Simulation summary

B5O12Tm3 in #53, F at the O position, 4h position, fractional coordinates 0, 0.24, 0.93 | HSE06 (remark: 4f levels left out) | charge-state transition level (+/-) referenced to the VBM: 5.88 eV | charge-state transition level (+/-) under the CBM: 1.29 eV